Calculated properties

r²SCAN+SOC run on BaAsS2 (P2_1/c, #14), negative charge carriers (e⁻) finished: highest power factor over relaxation time (300 K) = 8.6 ×10¹⁰ W/(m K² s), highest power factor over relaxation time (600 K) = 18 ×10¹⁰ W/(m K² s), highest power factor over relaxation time (900 K) = 26 ×10¹⁰ W/(m K² s)
r2SCAN meta-GGA run on LiSr3NbO6 (R-3c, #167) finished: electronic permittivity = 3.83, ionic permittivity = 20.8, refractive index = 1.96, birefringence = 0.023, reflectance below the gap = 0.105, electronic polarisability = 18.0 Å³ per formula unit
HSE06+SOC run on SbB3O6 (C2, #5), p-type conduction finished: Seebeck coefficient at 600 K (doping 1e+18 per cm³) = 741 μV/K, Seebeck coefficient at 600 K (doping 1e+19 per cm³) = 542 μV/K, Seebeck coefficient at 600 K (doping 1e+20 per cm³) = 345 μV/K, Seebeck coefficient at 600 K (doping 1e+21 per cm³) = 158 μV/K
r²SCAN+U run on FeIn(BO3)2 (R-3, #148), temp. 600 K finished: frequency below which heat is carried in 100 nm grains (50%) = 110 cm-1, frequency below which heat is carried in 100 nm grains (90%) = 290 cm-1
r²SCAN+SOC run on CuCdGaS3 (Cm, #8), negative charge carriers (e⁻) (remark: The undoped crystal's own electrons and holes change the coefficient by 10 μV/K or more up to 10¹⁸ per cm³ at 900 K, and the second set's often at heavier doping and lower temperature too. Those values hang on the gap, and on giving electrons and holes the same relaxation time. r2SCAN usually makes a gap too narrow. HSE06 gives these bands a gap of 1.42 eV) finished: highest power factor over relaxation time (with a coefficient of at least 100 microvolt per K, 900 K) = 7.5 ×10¹⁰ W/(m K² s)
r2SCAN meta-GGA run on InAsO3 (R3m, #160), temp. 300 K finished: cubic forces at classical thermal displacements percent of harmonic = 15, four phonon percent of heat carrying phonons scattering = 13, tunnelling percent of conductivity = 2
r2SCAN meta-GGA run on BaCaPdO3 (C2/m) finished: strongest infrared line = 624 cm-1, strongest infrared line's intensity = 1205 km/mol, total infrared intensity = 4297 km/mol, highest polar longitudinal frequency = 710 cm-1
r2SCAN meta-GGA run on In2BiTe (R-3m, #166) finished: resistivity at 300 K (a) = 24 μΩ cm, resistivity at 300 K (c) = 23 μΩ cm
HSE06+SOC run on Ru2TiGe (Fm-3m), holes finished: Seebeck coefficient at 300 K (doping 1e+18 per cm³) = 390 μV/K, Seebeck coefficient at 300 K (doping 1e+19 per cm³) = 205 μV/K, Seebeck coefficient at 300 K (doping 1e+20 per cm³) = 68 μV/K
r2SCAN meta-GGA run on CaAg2 (Imma, #74) finished: mean linear thermal expansion at 300 K = 18.0 ppm/K, fully quasi harmonic thermal expansion at 300 K = 20.0 ppm/K, electrons part of thermal expansion = 0.1 ppm/K, mean Gruneisen parameter at 300 K = 1.62, thermal pressure at 300 K = 2.9 MPa/K, zero point swelling = 0.48 % of volume
r2SCAN meta-GGA run on La2MnZrS6 (P21/c) finished: rms displacement along one axis at 298 K (La) = 0.101 Å, rms displacement along one axis at 298 K (Mn) = 0.108 Å, rms displacement along one axis at 298 K (Zr) = 0.089 Å, rms displacement along one axis at 298 K (S) = 0.098 Å
r2SCAN meta-GGA run on KPrF4 (Pnma, #62), temp. 300 K finished: frequency below which heat is carried in 100 nm grains (50%) = 67 cm-1, frequency below which heat is carried in 100 nm grains (90%) = 158 cm-1
r²SCAN+SOC run on CaPd2F6 (C2/c, #15), p-type conduction (remark: The undoped crystal's own electrons and holes change the coefficient by 10 μV/K or more up to 10¹⁹ per cm³ at 900 K, and the second set's often at heavier doping and lower temperature too. Those values hang on the gap, and on giving electrons and holes the same relaxation time. r2SCAN usually makes a gap too narrow. HSE06 gives these bands a gap of 2.71 eV) finished: Seebeck coefficient at 900 K (doping 1e+18 per cm³) = 239 μV/K, Seebeck coefficient at 900 K (doping 1e+19 per cm³) = 507 μV/K, Seebeck coefficient at 900 K (doping 1e+20 per cm³) = 362 μV/K, Seebeck coefficient at 900 K (doping 1e+21 per cm³) = 163 μV/K
r²SCAN+SOC run on Pd5InAs (P4/mmm, #123), p-type conduction (remark: The undoped crystal's own electrons and holes change the coefficient by 10 μV/K or more up to 10²⁰ per cm³ at 300 K, up to 10²¹ at 600 K and up to 10²¹ at 900 K, and the second set's often at heavier doping and lower temperature too. Those values, of which some even have their sign reversed, hang on the overlap, and on giving electrons and holes the same relaxation time. r2SCAN can close a real gap) finished: Seebeck coefficient at 600 K (doping 1e+18 per cm³) = -1 μV/K, Seebeck coefficient at 600 K (doping 1e+19 per cm³) = -1 μV/K, Seebeck coefficient at 600 K (doping 1e+20 per cm³) = 0 μV/K, Seebeck coefficient at 600 K (doping 1e+21 per cm³) = 8 μV/K
r2SCAN meta-GGA run on Sr6YSc(BO3)6 (R-3), at 300 K finished: frequency below which heat is carried in 100 nm grains (50%) = 56 cm-1, frequency below which heat is carried in 100 nm grains (90%) = 221 cm-1
PBEsol+U run on BaCoF4 (Cc, #9) finished: largest longitudinal e = 0.70 C/m², size of hydrostatic d = 4.1 pC/N, largest longitudinal g = 138 mV m/N, largest clamped film e31f = 1.48 C/m², largest harvesting figure = 13.3 GPa